DFT results

Q: What does PET-OMat-S (machine-learned potential) give for Ni2Cu2Al3 (space group R3m)?
A: The polycrystalline shear modulus in the Voigt-Reuss-Hill approximation is 47.41 GPa, the isotropic Young's modulus in the Voigt–Reuss–Hill (VRH) scheme is 125.9 GPa, the C11 is 171.4 GPa, the C12 is 94.52 GPa, the C13 is 81.90 GPa and the C33 is 248.3 GPa.